Computed values

crystal  theory  E_form vs. the atom in crystalline Si [eV]
O hopping along Si⁰-Si²⁺-O at a Si(001)/SiO2 interface, model B (entry 20: Si-Si 2.36 Å, Si-O-Si 142°)  HSE06 (VASP, on a learned potential's structure, mesh: 2)  -1.17